Calculated properties

We ran PBEsol on ScZrN in #187 and found that its c$_{33}$ is 227.3 GPa, its c$_{44}$ is 35.41 GPa, its directionally averaged bare plasma frequency is 2.232 eV, its unscreened plasma energy in the basal plane is 2.600 eV, its c-axis Drude plasma frequency is 1.195 eV and its direction-averaged ρλ is 32.71 10⁻¹⁶ Ω m².
We ran r2SCAN on α-NaFeO2-type SrHfN$_2$ and found that its c$_{33}$ is 372.9 GPa, its c$_{44}$ is 112.0 GPa, its Poisson's ratio (Voigt–Reuss–Hill average) is 0.206, its polycrystalline longitudinal elastic wave velocity v$_l$ is 6.264 km s⁻¹, its transverse sound velocity v$_t$ of the polycrystalline aggregate is 3.811 km s⁻¹ and its Debye temperature from elastic constants is 517.4 K.
When Ti2V2W3 in R-3m is calculated with PBEsol, the c$_{33}$ is 305.0 GPa, the c$_{44}$ is 72.96 GPa, the Poisson's ratio (Voigt–Reuss–Hill average) is 0.359, the polycrystalline longitudinal elastic wave velocity v$_l$ is 5.108 km s⁻¹, the transverse sound velocity v$_t$ of the polycrystalline aggregate is 2.395 km s⁻¹ and the Debye temperature from elastic constants is 326.2 K.
When Ta$_2$V$_3$Cu in #166 is calculated with PBEsol, the c$_{33}$ is 374.3 GPa, the c$_{44}$ is 82.21 GPa, the Poisson's ratio (Voigt–Reuss–Hill average) is 0.326, the polycrystalline longitudinal elastic wave velocity v$_l$ is 5.319 km s⁻¹, the transverse sound velocity v$_t$ of the polycrystalline aggregate is 2.703 km s⁻¹ and the Debye temperature from elastic constants is 371.8 K.
When Pd$_3$In$_2$S$_2$ in #166 is calculated with PBEsol, the c$_{33}$ is 151.6 GPa, the c$_{44}$ is 28.82 GPa, the Poisson's ratio (Voigt–Reuss–Hill average) is 0.353, the polycrystalline longitudinal elastic wave velocity v$_l$ is 3.921 km s⁻¹, the transverse sound velocity v$_t$ of the polycrystalline aggregate is 1.868 km s⁻¹ and the Debye temperature from elastic constants is 237.2 K.
We ran PBEsol on SrAgPdGe$_2$ in #119 and found that its c$_{33}$ is 128.6 GPa, its c$_{44}$ is 40.67 GPa, its directionally averaged bare plasma frequency is 5.351 eV, its unscreened plasma energy in the basal plane is 4.827 eV, its c-axis Drude plasma frequency is 6.270 eV and its direction-averaged ρλ is 12.68 10⁻¹⁶ Ω m².
We ran PBEsol on TiSiO$_4$ (titanium orthosilicate) in #119 and found that its c$_{33}$ is 312.6 GPa, its c$_{44}$ is 87.81 GPa, its Poisson's ratio (Voigt–Reuss–Hill average) is 0.310, its polycrystalline longitudinal elastic wave velocity v$_l$ is 9.464 km s⁻¹, its transverse sound velocity v$_t$ of the polycrystalline aggregate is 4.963 km s⁻¹ and its Debye temperature from elastic constants is 767.3 K.
When YRh2NiB in P4/mmm is calculated with PBEsol, the c$_{33}$ is 325.6 GPa, the c$_{44}$ is 64.90 GPa, the directionally averaged bare plasma frequency is 1.978 eV, the unscreened plasma energy in the basal plane is 2.176 eV, the c-axis Drude plasma frequency is 1.505 eV and the direction-averaged ρλ is 81.17 10⁻¹⁶ Ω m².
When V$_4$InC$_2$Sb in #187 is calculated with PBEsol, the c$_{33}$ is 269.9 GPa, the c$_{44}$ is 88.11 GPa, the Poisson's ratio (Voigt–Reuss–Hill average) is 0.275, the polycrystalline longitudinal elastic wave velocity v$_l$ is 5.864 km s⁻¹, the transverse sound velocity v$_t$ of the polycrystalline aggregate is 3.268 km s⁻¹ and the Debye temperature from elastic constants is 459.3 K.
When Ni$_6$SiSb in #123 is calculated with HISS, the c$_{33}$ is 311.4 GPa, the c$_{44}$ is 103.9 GPa, the Poisson's ratio (Voigt–Reuss–Hill average) is 0.326, the polycrystalline longitudinal elastic wave velocity v$_l$ is 6.021 km s⁻¹, the transverse sound velocity v$_t$ of the polycrystalline aggregate is 3.061 km s⁻¹ and the Debye temperature from elastic constants is 456.2 K.
When HgGaAlSe$_4$ in #82 is calculated with PBEsol, the c$_{33}$ is 55.57 GPa, the c$_{44}$ is 29.43 GPa, the ω$_{max}$(Γ) of the simulation cell is 368.3 cm-1, the Poisson's ratio (Voigt–Reuss–Hill average) is 0.266, the polycrystalline longitudinal elastic wave velocity v$_l$ is 3.315 km s⁻¹ and the transverse sound velocity v$_t$ of the polycrystalline aggregate is 1.871 km s⁻¹.
When HfNi$_2$B$_2$ in #139 is calculated with PBEsol, the c$_{33}$ is 463.2 GPa, the c$_{44}$ is 181.8 GPa, the directionally averaged bare plasma frequency is 4.911 eV, the unscreened plasma energy in the basal plane is 3.901 eV, the c-axis Drude plasma frequency is 6.474 eV and the direction-averaged ρλ is 10.11 10⁻¹⁶ Ω m².
We ran PBEsol on Zr$_3$In$_2$Al in #123 and found that its c$_{33}$ is 153.9 GPa, its c$_{44}$ is 87.31 GPa, its directionally averaged bare plasma frequency is 4.628 eV, its unscreened plasma energy in the basal plane is 5.265 eV, its c-axis Drude plasma frequency is 2.966 eV and its direction-averaged ρλ is 11.71 10⁻¹⁶ Ω m².
We ran HSE06 on CaRu$_2$Sb$_2$ in #139 and found that its c$_{33}$ is 161.4 GPa, its c$_{44}$ is 34.54 GPa, its Poisson's ratio (Voigt–Reuss–Hill average) is 0.301, its polycrystalline longitudinal elastic wave velocity v$_l$ is 4.755 km s⁻¹, its transverse sound velocity v$_t$ of the polycrystalline aggregate is 2.537 km s⁻¹ and its Debye temperature from elastic constants is 304.1 K.
When SnPt2Se6 in R-3 is calculated with rVV10 (remark: doubtful: it relaxed to a cell whose proportions differ from the given one's by over 8%), the c$_{33}$ is 29.34 GPa, the c$_{44}$ is 18.58 GPa and the Poisson's ratio (Voigt–Reuss–Hill average) is 0.260.
We ran PBEsol on Nb$_2$Cr$_3$Co in #166 and found that its c$_{33}$ is 401.4 GPa, its c$_{44}$ is 70.61 GPa, its Poisson's ratio (Voigt–Reuss–Hill average) is 0.362, its polycrystalline longitudinal elastic wave velocity v$_l$ is 6.402 km s⁻¹, its transverse sound velocity v$_t$ of the polycrystalline aggregate is 2.978 km s⁻¹ and its Debye temperature from elastic constants is 423.1 K.
We ran PBEsol0 on K$_4$AgCl$_5$ in #166 and found that its c$_{33}$ is 33.83 GPa, its c$_{44}$ is 14.20 GPa, its Poisson's ratio (Voigt–Reuss–Hill average) is 0.358, its polycrystalline longitudinal elastic wave velocity v$_l$ is 3.593 km s⁻¹, its transverse sound velocity v$_t$ of the polycrystalline aggregate is 1.691 km s⁻¹ and its Debye temperature from elastic constants is 187.1 K.
When Sn$_2$Sc$_2$Te$_5$ in #164 is calculated with rVV10, the c$_{33}$ is 50.94 GPa, the c$_{44}$ is 15.52 GPa and the Poisson's ratio (Voigt–Reuss–Hill average) is 0.281.
When CsAcF$_4$ in #123 is calculated with PBEsol, the c$_{33}$ is 79.29 GPa, the c$_{44}$ is 18.23 GPa, the Poisson's ratio (Voigt–Reuss–Hill average) is 0.303, the polycrystalline longitudinal elastic wave velocity v$_l$ is 3.757 km s⁻¹, the transverse sound velocity v$_t$ of the polycrystalline aggregate is 1.998 km s⁻¹ and the Debye temperature from elastic constants is 242.9 K.
When Nb$_4$Cr in #87 is calculated with r2SCAN, the c$_{33}$ is 255.2 GPa, the c$_{44}$ is 2.02 GPa, the Poisson's ratio (Voigt–Reuss–Hill average) is 0.464, the polycrystalline longitudinal elastic wave velocity v$_l$ is 4.897 km s⁻¹, the transverse sound velocity v$_t$ of the polycrystalline aggregate is 1.274 km s⁻¹ and the Debye temperature from elastic constants is 169.3 K.
When HfSeH2 in R3m is calculated with LDA, the c$_{33}$ is 284.5 GPa, the c$_{44}$ is 60.92 GPa, the Poisson's ratio (Voigt–Reuss–Hill average) is 0.231, the polycrystalline longitudinal elastic wave velocity v$_l$ is 4.956 km s⁻¹, the transverse sound velocity v$_t$ of the polycrystalline aggregate is 2.930 km s⁻¹ and the Debye temperature from elastic constants is 430.4 K.
When CsSiO₆I in P312, trigonal is calculated with PBE0+SOC, the c$_{33}$ is 72.88 GPa, the c$_{44}$ is 12.70 GPa, the Poisson's ratio (Voigt–Reuss–Hill average) is 0.290, the polycrystalline longitudinal elastic wave velocity v$_l$ is 4.992 km s⁻¹, the transverse sound velocity v$_t$ of the polycrystalline aggregate is 2.715 km s⁻¹ and the Debye temperature from elastic constants is 358.9 K.
When SrAg$_2$Al$_3$ in #191 is calculated with PBEsol, the c$_{33}$ is 162.6 GPa, the c$_{44}$ is 53.09 GPa, the directionally averaged bare plasma frequency is 5.290 eV, the unscreened plasma energy in the basal plane is 5.229 eV, the c-axis Drude plasma frequency is 5.409 eV and the direction-averaged ρλ is 15.88 10⁻¹⁶ Ω m².
When Zr$_2$VC$_3$ in #123 is calculated with PBEsol, the c$_{33}$ is 542.3 GPa, the c$_{44}$ is 158.3 GPa, the Poisson's ratio (Voigt–Reuss–Hill average) is 0.216, the polycrystalline longitudinal elastic wave velocity v$_l$ is 8.605 km s⁻¹, the transverse sound velocity v$_t$ of the polycrystalline aggregate is 5.178 km s⁻¹ and the Debye temperature from elastic constants is 755.6 K.
We ran PBEsol on ZrTiSi in #129 and found that its c$_{33}$ is 300.3 GPa, its c$_{44}$ is 88.49 GPa, its directionally averaged bare plasma frequency is 3.717 eV, its unscreened plasma energy in the basal plane is 4.088 eV, its c-axis Drude plasma frequency is 2.830 eV and its direction-averaged ρλ is 12.00 10⁻¹⁶ Ω m².
We ran PBEsol on ZrGeO$_4$ (zirconium orthogermanate) in #141 and found that its c$_{33}$ is 436.3 GPa, its c$_{44}$ is 85.92 GPa, its Poisson's ratio (Voigt–Reuss–Hill average) is 0.319, its polycrystalline longitudinal elastic wave velocity v$_l$ is 7.690 km s⁻¹, its transverse sound velocity v$_t$ of the polycrystalline aggregate is 3.964 km s⁻¹ and its Debye temperature from elastic constants is 581.4 K.
We ran PBEsol on ZrSc$_3$Mo$_6$Cr$_2$ in #160 and found that its c$_{33}$ is 245.4 GPa, its c$_{44}$ is 49.59 GPa, its Poisson's ratio (Voigt–Reuss–Hill average) is 0.356, its polycrystalline longitudinal elastic wave velocity v$_l$ is 5.817 km s⁻¹, its transverse sound velocity v$_t$ of the polycrystalline aggregate is 2.747 km s⁻¹ and its Debye temperature from elastic constants is 358.9 K.
We ran HSE06 on Zr$_4$SnPN$_2$ in #187 and found that its c$_{33}$ is 304.5 GPa, its c$_{44}$ is 121.5 GPa, its Poisson's ratio (Voigt–Reuss–Hill average) is 0.263, its polycrystalline longitudinal elastic wave velocity v$_l$ is 6.483 km s⁻¹, its transverse sound velocity v$_t$ of the polycrystalline aggregate is 3.676 km s⁻¹ and its Debye temperature from elastic constants is 482.2 K.
We ran r2SCAN on AuCd in #166 and found that its c$_{33}$ is 170.1 GPa, its c$_{44}$ is 24.88 GPa, its Poisson's ratio (Voigt–Reuss–Hill average) is 0.433, its polycrystalline longitudinal elastic wave velocity v$_l$ is 2.954 km s⁻¹, its transverse sound velocity v$_t$ of the polycrystalline aggregate is 1.013 km s⁻¹ and its Debye temperature from elastic constants is 128.7 K.
We ran PBEsol on Y$_2$Rh$_3$Si in #166 and found that its c$_{33}$ is 286.9 GPa, its c$_{44}$ is 34.80 GPa, its directionally averaged bare plasma frequency is 4.431 eV, its unscreened plasma energy in the basal plane is 3.543 eV, its c-axis Drude plasma frequency is 5.813 eV and its direction-averaged ρλ is 12.88 10⁻¹⁶ Ω m².
We ran PBEsol on Ca$_2$Au$_2$AsSb in #156 and found that its c$_{33}$ is 46.31 GPa, its c$_{44}$ is 32.42 GPa, its Poisson's ratio (Voigt–Reuss–Hill average) is 0.278, its polycrystalline longitudinal elastic wave velocity v$_l$ is 3.455 km s⁻¹, its transverse sound velocity v$_t$ of the polycrystalline aggregate is 1.917 km s⁻¹ and its Debye temperature from elastic constants is 224.4 K.
When AgIn4AlTe8 in P-42m is calculated with PBEsol, the c$_{33}$ is 36.98 GPa, the c$_{44}$ is 18.01 GPa, the Poisson's ratio (Voigt–Reuss–Hill average) is 0.281, the polycrystalline longitudinal elastic wave velocity v$_l$ is 2.835 km s⁻¹, the transverse sound velocity v$_t$ of the polycrystalline aggregate is 1.563 km s⁻¹ and the Debye temperature from elastic constants is 160.7 K.